{"formula": "Mn2O3", "sg": "R-3", "case": "-3% biaxial strain in the (0001) plane, other dimensions held", "xc": "GGA-PBEsol", "remark": "doubtful: two programs disagree under PBEsol", "strain-induced change in total energy [meV atom⁻¹]": 6.087}
{"formula": "UNiSb", "sg": "P6_3/mmc", "xc": "r²SCAN", "spin polarisation of the electronic states near the Fermi level [%]": 35.53, "largest local spin magnetic moment μ_spin [μ_B]": 2.390}
{"formula": "ScCo5", "sg": "P6/mmm", "case": "on the lattice of YCo5", "xc": "GGA-PBEsol", "net spin moment [μB per atom]": 1.16}
{"formula": "La2MnIr2", "sg": "C2/m", "xc": "PBEsol+U+SOC", "net spin moment [μB per atom]": 0.00}
{"formula": "TaW2Ti4Nb2", "sg": "C2/m", "xc": "MACE-MPA-0 (machine-learned potential)", "remark": "without LO-TO splitting", "maximum zone-center phonon frequency (no LO-TO splitting) [1/cm]": 226}
{"formula": "Sr2RuCuZn6", "sg": "C2/m", "xc": "r²SCAN", "volume [Å³/atom]": 20.5}
{"formula": "ordered Ti0.75Zr0.25Ru", "sg": "C2/m", "case": "on the lattice of Hf3ZrRu4", "xc": "HSE", "computed VBM–CBM gap [eV]": 0.00}
{"formula": "TaMn2P2", "sg": "I4/mmm", "xc": "PBEsol+DMFT", "largest local d moment surviving at long times in the paramagnet [μ_B]": 0.270, "instantaneous d-shell moment (maximum over sites) [μ_B]": 1.815, "quasiparticle mass enhancement 1/Z": 1.257}